According to r2SCAN meta-GGA, an O atom (bonded to 2 Ga and 1 Zn; 3.17 Å from the defect) at interstitial H (charge -1; as a hydroxyl; nearest metals Ga at 2.4 Å, Zn at 2.4 Å, Zn at 2.5 Å, Ga at 3.0 Å and Ga at 3.4 Å) in amorphous Ga-Zn-O with Ga:Zn = 2:1 (remark: not checked against measurements; a learned potential made the glass; metals trap two of the electrons; includes a lasting rearrangement of the glass; without the cell's charged background, about 0.2 eV higher per unit of positive charge; with the core hole its sign may differ) has an O 1s XPS binding energy shift (initial-state approximation) referenced to the mean of all O sites in the defect-free film of 0.12 eV and a defect-induced initial-state shift in the O 1s binding energy of the same atom of 0.05 eV.